{"formula": "CrNi₂Rh₅", "sg": "I4/mmm", "xc": "r²SCAN", "magnetisation [T]": 0.097, "spin polarisation at Fermi level [%]": -46}
{"formula": "RbPuGe2Cl8", "sg": "P-1", "xc": "r²SCAN+U", "magnetisation [T]": 0.15}
{"formula": "CsYCrCl₆", "sg": "C2", "xc": "r²SCAN+U+rVV10", "magnetisation [T]": 0.16}
{"formula": "K₂CeNp₂S₆", "sg": "C2/m", "xc": "r²SCAN+rVV10", "magnetisation [T]": 0.29}
{"formula": "La₆RuAg₂", "sg": "P2₁/c", "xc": "r²SCAN", "magnetisation [T]": 0.030, "spin polarisation at Fermi level [%]": 3}
{"formula": "AmCl₅", "sg": "P-1", "xc": "r²SCAN+rVV10", "magnetisation [T]": 0.44}
{"formula": "PaCo₅P₂", "sg": "Immm", "xc": "r²SCAN", "magnetisation [T]": 0.10, "spin polarisation at Fermi level [%]": 16}
{"formula": "ordered Zr₀.₅Ti₀.₅Fe", "sg": "P4/mmm", "xc": "r²SCAN", "magnetisation [T]": 0.28, "spin polarisation at Fermi level [%]": -32}
{"formula": "Rb₂Cr(SO₄)₂·6H₂O", "sg": "P2₁/c", "xc": "r²SCAN+U", "magnetisation [T]": 0.13}
{"formula": "Yb2RhRuO6", "sg": "C2/m", "xc": "r²SCAN", "magnetisation [T]": 0.30, "spin polarisation at Fermi level [%]": -100}
{"formula": "VCoNi14", "sg": "Amm2", "xc": "r²SCAN", "magnetisation [T]": 0.63, "spin polarisation at Fermi level [%]": -68}
{"formula": "CoNiRh4Ga2", "sg": "P4/mmm", "xc": "r²SCAN", "magnetisation [T]": 0.56, "spin polarisation at Fermi level [%]": -57}